Computed values

Calculations on KNaBaMgI6 (Cc) with diffusion Monte Carlo on cohesion (with LDA's fixed nodes, against r2SCAN) yield a change in cohesive energy on going from DFT to diffusion QMC of 0.06 eV atom⁻¹. With diffusion Monte Carlo on cohesion (with LDA's fixed nodes, against r2SCAN), we obtain for disilicon dinitride oxide (Cmc2₁, #36) a change in cohesive energy on going from DFT to diffusion QMC of 0.06 eV atom⁻¹. Calculations on CaSe (P63/mmc) with diffusion Monte Carlo on cohesion (with LDA's fixed nodes, against r2SCAN) yield a change in cohesive energy on going from DFT to diffusion QMC of -0.04 eV atom⁻¹. With diffusion Monte Carlo on cohesion (with LDA's fixed nodes, against r2SCAN+rVV10), we obtain for B24C3O2 (Cm) a change in cohesive energy on going from DFT to diffusion QMC of -0.23 eV atom⁻¹. With diffusion Monte Carlo on cohesion (with LDA's fixed nodes, against r2SCAN+rVV10), we obtain for Na₂TeI₆ (Fddd, #70) a change in cohesive energy on going from DFT to diffusion QMC of -0.12 eV atom⁻¹. With diffusion Monte Carlo on cohesion (with LDA's fixed nodes, against r2SCAN), we obtain for Cs₂BaBr₄ (I4̄2d, #122) a change in cohesive energy on going from DFT to diffusion QMC of 0.10 eV atom⁻¹. With diffusion Monte Carlo on cohesion (with LDA's fixed nodes, against r2SCAN), we obtain for AlB₃C₃ (R3̄c, #167) a change in cohesive energy on going from DFT to diffusion QMC of -0.10 eV atom⁻¹. With diffusion Monte Carlo on cohesion (with LDA's fixed nodes, against r2SCAN), we obtain for BaBe₂N₂ (I4/mcm, #140) a change in cohesive energy on going from DFT to diffusion QMC of -0.18 eV atom⁻¹. With diffusion Monte Carlo on cohesion (with LDA's fixed nodes, against r2SCAN+rVV10), we obtain for SbPO4 (P4/nmm) a change in cohesive energy on going from DFT to diffusion QMC of -0.13 eV atom⁻¹. Calculations on Si₂O₃Se (Ima2, #46) with diffusion Monte Carlo on cohesion (with LDA's fixed nodes, against r2SCAN) yield a change in cohesive energy on going from DFT to diffusion QMC of 0.04 eV atom⁻¹. Calculations on orthorhombic dicalcium silicide (Pnma, #62) with diffusion Monte Carlo on cohesion (with LDA's fixed nodes, against r2SCAN) yield a change in cohesive energy on going from DFT to diffusion QMC of -0.22 eV atom⁻¹. With diffusion Monte Carlo on cohesion (with LDA's fixed nodes, against r2SCAN), we obtain for Ruddlesden-Popper Ba₂ZrO₄ (I4/mmm, #139) a change in cohesive energy on going from DFT to diffusion QMC of 0.02 eV atom⁻¹.